Computed values

- the 180° domain wall on (21-30) in wurtzite Al0.333Ga0.667N, an IDB* with a kink every 2½ cells, whose step moves those kinks, one random arrangement of 216 sites: PBEsol on r2SCAN+rVV10 geometries (remark: not checked against measurements) domain-wall energy 347 mJ/m²
- Ge at the Σ9 (114)[1-10] symmetric tilt grain boundary in bcc Mo, one solute atom per 0.84 nm²: r²SCAN (remark: not checked against measurements) solute segregation energy at the fracture surface, lowest-energy site of both surfaces, relative to a substitutional site in bulk Mo (negative means attraction to the surface) -2.38 eV
- gas-phase reaction CH3N(CH3)CH2CH2NCH2 → CH3N(CH2)CH3 + CH2NCH2: rev-vdW-DF2//PBE0-D3(BJ) (remark: not checked against measurements) 298 K enthalpy of reaction 259.4 kJ mol⁻¹
- single Ru atom on free-standing monolayer 1H-MoSe2 with a V_MoSe3 vacancy complex (one Mo and three neighbouring Se, cut from the upper face), transition state for permeation through the layer: r2SCAN+rVV10 structural deformation energy of the sheet 1.11 eV